Computed values

formula, space group, system, theory, result
hexagonal Cu3As (tricopper arsenide), P6322, -, PBEsol, lowest optical phonon at the zone centre (negative if imaginary) -61.85 cm⁻¹
trigonal Sc3Sb2S, P-3m1, -, MACE-MPA-0 (machine-learned potential), lowest optical phonon at the zone centre (negative if imaginary) 91.24 cm⁻¹
cubic MgZrIrCo, F-43m, "under biaxial strain of +3% in the (110) plane, other dimensions fixed", PBEsol, calculated band gap 0.00 eV
Au2HgSnTe4, I-42m, -, PET-MAD-S 1.6 (machine-learned potential), formation energy -0.12 eV/atom
tetragonal CdFeSn, P4/nmm, -, LDA (VWN), density of states within about 0.4 eV of the Fermi level 1.037 states/eV per atom; largest spin moment on one atom 2.120 μB
orthorhombic Rb2InBi, Cmcm, with the lattice vectors of Rb2AuBi, PBEsol, lowest optical phonon at the zone centre (negative if imaginary) -62.71 cm⁻¹
tetragonal FeRh3Al2, P4/mmm, -3% strain applied along the [100] axis, HISS, calculated band gap 0.00 eV
orthorhombic Y2PdGe, Amm2, -, r2SCAN, density of states within about 0.2 eV of the Fermi level 0.439 states/eV per atom; mean Fermi velocity 3.810 10⁵ m/s